{"formula": "C7H4CoO2S", "sg": "#15", "xc": "r2SCAN+rVV10", "magnitude of e²qQ/h at the S site [MHz]": 29.4, "frequency of the uppermost S NQR line [MHz]": 15.0}
{"formula": "CaPtIrO6", "sg": "#163", "xc": "DFT-r2SCAN", "AFM–PM transition temperature T_N [K]": 106, "T_MF [K]": 138, "Curie–Weiss temperature [K]": 76, "spin-wave bandwidth [meV]": 33, "fastest spin-wave speed [km s⁻¹]": 6.2, "lowest magnon velocity [km s⁻¹]": 4.0}
{"formula": "Pb(HF2)F3", "sg": "C2/c", "xc": "r2SCAN+rVV10", "b-axis hole mass m_h,b [m_0]": 4.6, "m_h* (16° from a*) [m_0]": 7.5, "effective mass of holes at 16° to the c-axis [m_0]": 49}
{"formula": "Ba2VSe3F2", "sg": "#62", "xc": "DFT-r2SCAN", "V–Se nearest-neighbor distance [Å]": 2.30, "Ba–F nearest-neighbor distance [Å]": 2.66}